DFT results

| Compound | Case | Theory | Remark | Bader charge of the reacting Hf atom at the transition state [e] | Bader charge of the reacting O atom at the transition state [e] | Bader charge of the reacting Si atom at the transition state [e] | Bader charge of the reacting H atom at the transition state [e] |
|---|---|---|---|---|---|---|---|
| clean monoclinic HfO2(-111) | reaction SiH3* → SiH2* + H* (further dissociation; following SiH3(NiPr2) → SiH3* + NiPr2*; the grafted Si is bonded to one O of the surface), calculated in a cell of 1.31 square nanometers | r²SCAN+rVV10 | charges from the smooth valence density | 2.52 | -1.52 | 2.87 | -0.55 |